Simulation summary

Calculations on orthorhombic MgHg2Se2Te (#44) with SCAN0 yield a calculated band gap E_g of 1.57 eV.
Calculations on orthorhombic VMoP2 (#26) with DFT (r2SCAN) yield an electronic DOS in a window of about ±0.2 eV centered on the Fermi energy of 0.591 states/eV per atom.